Computed values

transition-state theory on r2SCAN+rVV10 run on amorphous SiO2 with 4.1 OH per nm², carrying the product of O-H* + Ru(dmpd)2 → O-Ru(dmpd)* + Hdmpd, reaction Ru(dmpd)* + H2 → RuH* + Hdmpd, 1.45 nm² supercell, gas pressure 10 Pa (remark: not checked against measurements; a spin crossing wasn't calculated; one patch of a glass that a learned potential made; the precursor's own reaction is doubtful; the product can fall back, so it assumes a further step that takes 1 s; the slab has a lower form) finished: log10 of the net turnover frequency in s⁻¹ at 150 °C, neglecting competing reactions = -7.2, log10 of the net turnover frequency in s⁻¹ at 250 °C, neglecting competing reactions = -7.8, log10 of the net turnover frequency in s⁻¹ at 350 °C, neglecting competing reactions = -8.3, log10 of the net turnover frequency in s⁻¹ at 450 °C, neglecting competing reactions = -7.5